At the r2SCAN level, a CH₃-treated Si dangling bond (C3 back-bonded) near the SiO₂/4H-SiC interface on the polar faces (depth 0.8 Å in the 4H-SiC, SiO₂ on Si-face (0001), interface 1) (remark: one site in one model; its depth differs with its charge; this method missed its lab check) shows a C-H bond length (charge state 0) of 1.090 Å, a harmonic C-H stretch wavenumber (charge state 0) of 3071 cm-1, an anharmonic C-H stretch wavenumber (charge state 0) of 2947 cm-1, a harmonic C-D stretch wavenumber (charge state 0) of 2254 cm-1 and an anharmonic C-D stretch wavenumber (charge state 0) of 2187 cm-1. At the r2SCAN level, an N dangling bond (backed by two Si) with added CH3 near the interface of Si4O5N2 on Si(001) (in the amorphous Si₄O₅N₂, 4.5 Å away from interface 2) (remark: one site in one model; this method missed its lab check) shows a C-H bond length (charge state 0) of 1.092 Å, a harmonic C-H stretch wavenumber (charge state 0) of 3057 cm-1, an anharmonic C-H stretch wavenumber (charge state 0) of 2936 cm-1, a harmonic C-D stretch wavenumber (charge state 0) of 2244 cm-1 and an anharmonic C-D stretch wavenumber (charge state 0) of 2178 cm-1.